compound & symmetry & case & functional & remark & magnetization M [μB/atom] & observed \\
\hline
Cd2VO4 & P4322 & - & PBE+U & - & 0.1 & - \\
Fe$_{2}$CoPt & Amm2 & uniaxial strain ∥ [001]: +3%, transverse dimensions constant & DFT (r2SCAN) & - & 2.1 & - \\
CrBO3 & R-3c & - & PBE+U & - & 0.6 & - \\
HfVO4 & I-4m2 & started as I-4m2 & DFT (PBEsol) & - & 0.2 & - \\
AuCrS2 & P-3m1 & on the lattice of AuCrSe2 & RPBE & - & 0.8 & - \\
MnVO3 & R-3 & - & HSEsol & - & 0.8 & - \\
vanadium(III) bromide (VBr$_{3}$) & - & sheet, in-plane strain: +1.5%, biaxial & PBE+U & - & 0.5 & - \\
Sc2CrSiN4 & P-6m2 & - & PW91 & - & 0.4 & - \\
Ni$_{2}$O$_{2}$Se & I4$_{1}$md & under an applied pressure of 4.5 GPa & DFT (PBEsol) & - & 0.3 & - \\
CuMnO$_{2}$ & P4/mmm & under an applied pressure of 6 GPa & DFT (PBEsol) & - & 0.0 & - \\
triiron silicide (Fe$_{3}$Si) & Pm$\bar{3}$n & - & SCAN & - & 1.9 & Fe3Si (D0_3 (AlFe3 type), Fm-3m): saturation moment per atom 1.21 μB (6.5 K) \\
potassium nickel trifluoride (KNiF$_{3}$) & I4/mcm & - & DFT (r2SCAN) & not the ground state & 0.4 & - \\
Rb$_{2}$MnGe$_{2}$O$_{6}$ & C222$_{1}$ & - & PBE+U & - & 0.5 & - \\
manganese telluride (MnTe) & P6$_{3}$/mmc & strained +0.75% in shear between [0001] and [1$\bar{1}$00] & DFT (PBEsol) & - & 0.0 & - \\
Mn3ZnF8 & P-42m & +1.2% uniaxial strain along [001] & DFT (PBEsol) & - & 0.4 & - \\
wurtzite manganese mononitride & - & +1% (0001) biaxial strain & DFT (PBEsol) & - & 0.6 & - \\
MnPBr & Pca2$_{1}$ & magnetic moments reversed on every other (001) plane & DFT-LDA & - & 0.0 & - \\
NbMnB$_{4}$ & Pmmm & - & DFT (r2SCAN) & - & 0.0 & - \\
FeMoPBi & P3m1 & strained +2.25% in shear between [0001] and [1$\bar{1}$00] & SCAN & - & 0.4 & - \\
Fe$_{2}$PtPd & I4/mmm & - & DFT-LDA & - & 1.7 & - \\
VMnAlC & P-6m2 & - & DFT (r2SCAN) & - & 0.7 & - \\
Ti$_{3}$CoSi$_{4}$ & Pmmm & under an applied pressure of 16 GPa & DFT (PBEsol) & - & 0.0 & - \\
TiTaRuCo & Pmmm & - & DFT (r2SCAN) & - & 0.4 & - \\
MnFeCo$_{6}$ & P4/mmm & +1.6% (110) biaxial strain & DFT (PBE) & doubtful & 0.9 & - \\
FeCo3PtNi3 & Pmm2 & +2.4% uniaxial strain along [010] & DFT (PBE) & - & 1.3 & - \\
TaVW$_{2}$S$_{8}$ & Pmm2 & - & DFT-LDA & - & 0.0 & - \\
L11 PtCo & - & - & DFT (PBEsol) & - & 1.1 & PtCo (tetragonal, P4/mmm): saturation moment per atom 1.18 μB (low temperature) \\
CoZnS$_{2}$ & Cm & - & DFT (PBE) & - & 0.0 & - \\
Mg$_{2}$FeVO$_{6}$ & P4/mmm & - & DFT (PBE) & - & 0.2 & - \\
NbCrN$_{2}$ & P4/mmm & uniaxial strain ∥ [100]: +3%, transverse dimensions constant & DFT (PBEsol) & - & 0.6 & - \\
MoCl3 & - & sheet, +1.2% biaxial strain in its plane & DFT (PBEsol) & - & 0.2 & - \\
Co2ZrPt2 & I4/mmm & - & DFT (PBE) & - & 0.6 & - \\